First-principles data

| Formula | Space group | Case | Theory | Average nearest-neighbor outward relaxation at the defect site [angstrom] | max. displacement of host atoms [angstrom] |
|---|---|---|---|---|---|
| wurtzite-derived beta-GaCuO2 | - | neutral O vacancy (site 2 of 2), calculated in a cell of 32 atoms | PBEsol | -0.227 | 0.839 |
| Nb2Ti2HfN5 | #12 | neutral Hf-on-Nb antisite, calculated in a cell of 30 atoms | PBEsol | -0.022 | 0.097 |
| Mo2WTaS8 | #25 | neutral S-on-Mo antisite (site 2 of 2), calculated in a cell of 24 atoms | PBE+D3(BJ) | 0.037 | 0.056 |
| Cd3Zn3SSe5 | P3m1 | neutral Se vacancy (site 4 of 5), 36-atom cell | PBEsol | -0.574 | 0.707 |
| Cu3LaBa2O7 | #47 | neutral O vacancy (site 2 of 4), calculated in a cell of 26 atoms | PBE | 0.087 | 0.192 |
| HfZrTi2O8 | Pm | neutral Hf-on-Ti antisite (site 1 of 2), 24-atom cell | PBE | 0.092 | 0.430 |
| Fe2BiScO6 | #146 | neutral Sc-on-Fe antisite (3-fold site), calculated in a cell of 40 atoms | PBE | 0.079 | 0.083 |
| Al3PtCoRh | #99 | neutral Al vacancy (next to 4 Pt and 4 Rh), calculated in a cell of 24 atoms | PBE | -0.012 | 0.069 |
| Li2TaNbO6 | R3 | neutral Ta vacancy, 40-atom cell | PBEsol | 0.301 | 0.633 |
| ordered Si0.5Ge0.5 | #156 | neutral Ge vacancy, calculated in a cell of 36 atoms | PBE | -0.238 | 0.249 |
| Cd2SSe | R3m | neutral S-on-Se antisite, 28-atom cell | PBEsol | -0.087 | 0.091 |
| ordered MoSe0.5Te1.5 | #156 | neutral Te vacancy (site 1 of 3), calculated in a cell of 24 atoms | rev-vdW-DF2 | -0.098 | 0.124 |
| Al5Ga2P2As5 | #8 | neutral As-on-P antisite (site 1 of 2), calculated in a cell of 42 atoms | PBE | 0.066 | 0.067 |
| PtCs2I6 | #225 | neutral Pt vacancy, calculated in a cell of 36 atoms | PBEsol | 0.418 | 0.418 |
| Cd2SeTe | R3m | neutral Cd vacancy (next to 1 Se and 3 Te), 28-atom cell | r2SCAN | -0.303 | 0.349 |
| ordered Sn0.75Ge0.25O2 | #65 | neutral Sn vacancy (site 1 of 2), calculated in a cell of 24 atoms | PBE | 0.077 | 0.118 |